First-principles data

tetragonal ZrTi₂CN₂ (space group I4/mmm) by PBEsol → mean density of states in a window of roughly ±0.2 eV centred on EF 0.380 states/eV per atom
orthorhombic In₃Ag₃Sb₂ (space group Pmm2) by PBEsol (remark: doubtful: it includes the strain energy of another functional's geometry) → E_form 0.09 eV per atom